DFT results

clean Cu(111), one impact of a neutral 25 eV Kr atom, normal impact on a slab at 0 K, aimed 0.1 Å away from the topmost Cu, with a top Cu atom 0.10 Å off the incident axis and another Cu, 2.1 Å deep, 1.36 Å off it, signed depth from the topmost host atom, negative outward
functional: r2SCAN molecular dynamics
remark: one trajectory, not a mean
distance from the projectile to the nearest atom at 1.3 fs: 4.11 Å
distance from the projectile to the nearest atom at 9.8 fs: 3.46 Å
distance from the projectile to the nearest atom at 18.4 fs: 2.81 Å
distance from the projectile to the nearest atom at 27.1 fs: 2.16 Å
distance from the projectile to the nearest atom at 36.4 fs: 1.60 Å
distance from the projectile to the nearest atom at 38.7 fs: 1.56 Å

restructured variant of non-crystalline Si3N4 carrying both NH and F, one impact of a neutral 35 eV Ar atom, at normal incidence onto a 0 K slab, aimed 0.1 Å from the highest Si, flight line 0.69 Å from F (0.6 Å above the top) and 0.10 Å from Si (0.8 Å below the top), depth below the top host atom, heights above it negative
functional: r2SCAN molecular dynamics
remark: one trajectory, not a mean; a learned potential made the glass
distance from the projectile to the nearest atom at 1 fs: 3.21 Å
distance from the projectile to the nearest atom at 6 fs: 2.58 Å
distance from the projectile to the nearest atom at 11 fs: 1.98 Å
distance from the projectile to the nearest atom at 16.5 fs: 1.54 Å
distance from the projectile to the nearest atom at 17.7 fs: 1.52 Å
distance from the projectile to the nearest atom at 23.9 fs: 1.93 Å

rearranged form of amorphous SiO2 with F, one impact of a neutral 25 eV H atom, incident along the normal, on a line that passes 0.56 Å from F 1.4 Å below the top and 0.92 Å from Si 2.3 Å below the top, slab at 0 K, depths below the host's highest atom, negative above it
functional: r2SCAN molecular dynamics
remark: one trajectory, not a mean; a learned potential made the glass
distance from the projectile to the nearest atom at 6.2 fs: 1.22 Å
distance from the projectile to the nearest atom at 7.2 fs: 0.98 Å
distance from the projectile to the nearest atom at 19.7 fs: 0.86 Å
distance from the projectile to the nearest atom at 26.8 fs: 0.58 Å
distance from the projectile to the nearest atom at 33 fs: 1.65 Å
distance from the projectile to the nearest atom at 50.6 fs: 2.14 Å

adsorbate-free buckled-dimer Si(100)-p(2×2) surface, one impact of a neutral 75 eV Ar atom, target at 0 K, bombarded at normal incidence, line of incidence 1.79 Å from Si in the surface plane and 0.84 Å from Si 1.4 Å beneath it, depth zero at the highest host atom, negative on the vacuum side
functional: r2SCAN molecular dynamics
remark: one trajectory, not a mean
distance from the projectile to the nearest atom at 21.9 fs: 1.41 Å
distance from the projectile to the nearest atom at 22.8 fs: 1.40 Å
distance from the projectile to the nearest atom at 67.4 fs: 2.13 Å
distance from the projectile to the nearest atom at 218.9 fs: 2.84 Å
distance from the projectile to the nearest atom at 389.9 fs: 3.07 Å
distance from the projectile to the nearest atom at 503.9 fs: 4.04 Å

bare TiN(100), one impact of a neutral 5 eV O atom, incident along the normal, on a line that passes 1.08 Å from N at the top and 1.12 Å from Ti 0.2 Å below the top, slab at 0 K, depths below the host's highest atom, negative above it
functional: r2SCAN molecular dynamics
remark: one trajectory, not a mean
distance from the projectile to the nearest atom at 44.6 fs: 1.65 Å
distance from the projectile to the nearest atom at 54.7 fs: 1.73 Å
distance from the projectile to the nearest atom at 81 fs: 1.65 Å
distance from the projectile to the nearest atom at 175.3 fs: 1.77 Å
distance from the projectile to the nearest atom at 263.5 fs: 1.54 Å
distance from the projectile to the nearest atom at 306 fs: 1.61 Å

clean Al(100), one impact of a neutral 25 eV Ar atom, normal impact on a slab at 0 K, aimed 0.1 Å away from the topmost Al, with a top Al atom 0.10 Å off the incident axis and another Al, 2.1 Å deep, 1.90 Å off it, signed depth from the topmost host atom, negative outward
functional: r2SCAN molecular dynamics
remark: one trajectory, not a mean
distance from the projectile to the nearest atom at 63.2 fs: 2.95 Å
distance from the projectile to the nearest atom at 105.3 fs: 3.14 Å
distance from the projectile to the nearest atom at 147.7 fs: 3.28 Å
distance from the projectile to the nearest atom at 190.6 fs: 3.30 Å
distance from the projectile to the nearest atom at 245.1 fs: 3.57 Å
distance from the projectile to the nearest atom at 268.5 fs: 3.91 Å